Simulation summary

| Compound | Symmetry | Theory | Minimum first-shell distance around Sb [Å] | Longest Sb bond length in the first coordination shell [Å] |
|---|---|---|---|---|
| Bi2Sb4SeTe8 | #8 | HSE06+D3 | 2.719 | 3.208 |
| SbAs3Se6 | #11 | HSE06+D3 | 2.650 | 2.661 |